Computed values

- CaGeTe2 (Pm): MACE-MPA-0 (machine-learned potential) formation energy per atom -0.87 eV atom⁻¹
- V3W5 (Im-3m), on the lattice of Ta3W5: OFR2 density of states within about 0.2 eV of the Fermi energy 0.705 states/eV per atom
- Ga4AsPSb2 (I-4), +1.5% uniaxial strain along [100], other dimensions held: HSE06 computed smallest direct gap 1.087 eV, total energy per atom referenced to zero strain 1.836 meV atom⁻¹, stress along the uniaxial loading direction (positive for tension) 1.558 GPa
- SrLaAgSn (F-43m): PBEsol lowest zone-center optical phonon frequency (negative if imaginary) 58.45 cm⁻¹, electron-phonon mass enhancement parameter λ 0.225, 300 K electron mean free path 17.66 nm
- Pt2CoAl3 (P4/mmm): HSE06 bulk modulus B0 203 GPa
- CsNa2BN2 (I4/mmm): rSCAN computed Eg 3.01 eV
- AgGaS2 (R3m): LDA energy difference ΔE with respect to the P3m1 phase 43.23 meV atom⁻¹
- zinc-blende HgTe: r²SCAN (remark: doubtful) κl,avg (300 K) 1.408 W/m-K, lattice thermal conductivity (κxx + κyy + κzz)/3 at 300 K with one isotope per element 1.411 W/m-K; vs measured: thermal conductivity 2.1 W/(m K) (293 K)
- B3NP2 (Imm2), +3.6% uniaxial strain along [001], other dimensions held: GFN1-xTB (tight binding) total energy per atom referenced to zero strain 14.95 meV atom⁻¹, stress along the uniaxial loading direction (positive for tension) 13.39 GPa
- Cu2MgSiO4 (C2/m): BEEF-vdW average electron effective mass 0.52 mₑ
- CsKS (P4/nmm): PBEsol computed Eg 2.39 eV
- Ta (Im-3m), +4.5% shear strain between [110] and [001]: LDA (remark: doubtful) total energy per atom referenced to zero strain 8.607 meV atom⁻¹
- Rb2NaLiSe2 (P-4m2): PBEsol atomic volume 28.2 A^3/atom
- ordered GaTe0.25S0.75 (P3m1), -2.25% biaxial strain in the (0001) plane: PBEsol+D3(BJ) total energy per atom referenced to zero strain 8.321 meV atom⁻¹, direction-averaged in-plane stress σip (positive for tension) -2.643 GPa
- AgGa3As2Se2 (P-4m2): optB88-vdW (remark: without LO-TO splitting) top zone-centre optical mode 263 cm⁻¹
- Ruddlesden–Popper Cs3Cd2Cl7: TASK computed smallest direct gap 4.560 eV